Computed values

When Zn diffusing interstitially in Ti2N (P42/mnm, #136) is calculated with DFT-r2SCAN, the Zn magnetic moment in the lowest-energy configuration is 0 μ_B, the relaxation volume in the lowest-energy state is 11.6 Å³, the closest Zn-Ti contact in the lowest-energy structure is 2.29 Å and the closest Zn-N contact in the lowest-energy structure is 2.65 Å.